{"compound": "tetragonal calcium platinum phosphide (CaPt₃P)", "space_group": "I4mm, no. 107", "system": "neutral P interstitial (Pᵢ), calculated in a cell of 25 atoms", "method": "TM", "density of states within about 0.4 eV of the Fermi level [states/eV per atom]": 0.444}